DFT results

* methylated amorphous SiO2 (a model of SiOCH), with 2.8 Si-CH3 and 1.4 OH per nm², (dimethylamino)trimethylsilane adsorbed, 1.45 nm² cell: HSE06-D3(BJ)//r2SCAN+rVV10 (remark: not checked against measurements; one patch of a glass that a learned potential made; the slab may have a lower form) adsorption energy for molecular (undissociated) adsorption, negative if favourable -0.88 eV